DFT results

AgAlI3Br (Pnma) by r2SCAN+rVV10 → volume per atom 37.5 Å3/atom
Mg2Hf3 (P-3m1) by DFT-PBEsol → volume per atom 21.9 Å3/atom
Ba13Au14As14 (P-3) by DFT-r2SCAN → volume per atom 28.1 Å3/atom
ReSb5O12(SO4)4 (R3) by r2SCAN+rVV10 → volume per atom 12.1 Å3/atom
cubic C7 V8 (P4332, cubic) by DFT-r2SCAN → volume per atom 9.5 Å3/atom
orthorhombic Ba3 O4 Pt1 (Pmm2, orthorhombic) by DFT-r2SCAN → volume per atom 18.6 Å3/atom
samarium digermanate pyrochlore by DFT-HSE06 → volume per atom 11.5 Å3/atom
monoclinic ordered MgHf0.5Ti0.5N2 (C2, monoclinic) by r2SCAN+rVV10 → volume per atom 10.5 Å3/atom